Simulation summary

compound  symmetry  system  theory  remark  result  lab value
rhombohedral Hg5STe4  R3m  -  DFT-PBEsol  without LO-TO splitting  top zone-centre optical mode 237 1/cm  -
rhombohedral CdGaAsSe  R3m  -  PET-OMat-S (machine-learned potential)  -  E_f -0.4 eV atom⁻¹  -
tetragonal CaMgS2  P4/mmm  -  DFT (LDA)  without LO-TO splitting  top zone-centre optical mode 334 1/cm  -
ScZr2Mg  I-4m2  -  M06-SX  -  computed energy gap 0.0 eV  -
HfFeIrAl  F-43m  -  DFT-HSE06  -  Poisson's ratio (Hill) 0.231; longitudinal sound velocity v_l (polycrystalline) 5.575 km s⁻¹; speed of sound (shear waves, polycrystal) 3.298 km s⁻¹; Θ_D (elastic) 445.8 K  -
rhombohedral In2Al5As4P3  R3m  -  PET-MAD-S 1.6 (machine-learned potential)  without LO-TO splitting  top zone-centre optical mode 439 1/cm  -
tetragonal WMoRh2  I4/mmm  -  LAK  -  average volume per atom 15 Å³ per atom  -
cubic Cs2KLaCl6  Fm-3m  -  DFT-HSE06  doubtful: it includes the strain energy of another functional's geometry  E_f -2.3 eV atom⁻¹  -
monoclinic Pb3HgSTe3  Pm  -  PET-OMAD-S (machine-learned potential)  -  E_f -0.2 eV atom⁻¹  -
chalcopyrite CdGeP2  -  -0.5% uniaxial strain along [001]  DFT-HSE06  -  computed energy gap 1.7 eV  unstrained CdGeP2 (I-42d): band gap 1.8 eV (0 K)
hexagonal Zr3RhCu2Al3  P-62m  -  DFT-PBEsol  without LO-TO splitting  top zone-centre optical mode 359 1/cm  -
Mg3Pb2HgS6  P3m1  on the lattice of Mg3Cd2HgS6  B3PW91  -  computed minimum direct energy gap 2.435 eV  -
trigonal MgHg2ZnTe4  P3m1  +1.12% shear strain between [11-20] and [0001]  DFT-r2SCAN  without LO-TO splitting  top zone-centre optical mode 262 1/cm  -
rhombohedral Rb4KH5  R-3m  -  PET-OMat-S (machine-learned potential)  -  average volume per atom 27 Å³ per atom  -
LuAgO  P4/nmm  -  DFT-r2SCAN  -  average volume per atom 17 Å³ per atom  -
Ag2In  Cmcm  -0.75% biaxial strain in the (001) plane  DFT-r2SCAN  -  electronic density of states near the Fermi level (within about 0.2 eV) 0.269 states/eV per atom; strain energy E_s 0.681 meV per atom; avg. in-plane stress (+ = tension) -0.842 GPa  -
tetragonal TiAg2In  P4mm  -  SCAN  -  average volume per atom 18 Å³ per atom  -
Al5AsSb4  R3m  at 6 GPa  DFT-HSE06  -  lowest zone-centre optic mode frequency (negative when imaginary) 37.68 1/cm  -
tetragonal Ba4AuZn  P4/mmm  -  DFT-r2SCAN  -  electronic density of states near the Fermi level (within about 0.2 eV) 1.068 states/eV per atom  -
rhombohedral CdCu4S4Se  R3m  -  PET-MAD-S 1.6 (machine-learned potential)  -  average volume per atom 19 Å³ per atom  -
orthorhombic Zr5In  Cmmm  -  DFT-r2SCAN  doubtful: the average over energy may be far from the value at the Fermi level itself, and can even change the other way  electronic density of states near the Fermi level (within about 0.2 eV) 1.106 states/eV per atom  -
GaCu3  Pm-3m  -  DFT-HSE06  -  average volume per atom 13 Å³ per atom  -
orthorhombic K3RbI4  Cmmm  -  r²SCAN+D4  -  m_e* 0.34 m0  -
rhombohedral KTlI2  R3m  -  PET-OMat-S (machine-learned potential)  -  average volume per atom 46 Å³ per atom  -